At the r²SCAN+rVV10 level, the reaction WCl4* → WCl3* + Cl* (further dissociation; following WCl5 → WCl4* + Cl*; the grafted W is bonded to four W of the surface) on bare W(110) surface (1.13 nm² surface cell) shows a QTAIM (Bader) charge of the reacting W atom at the transition state of 0.81 e and a QTAIM (Bader) charge of the reacting Cl atom at the transition state of -0.62 e.